DFT results

When AgIn [P-6m2] (-2% uniaxial strain along [11-20]) is calculated with PBEsol, the atomic volume is 19.9 Å^3/atom. We ran LDA on Mg2ZnCl6 [C2/m] and found that its atomic volume is 20.5 Å^3/atom.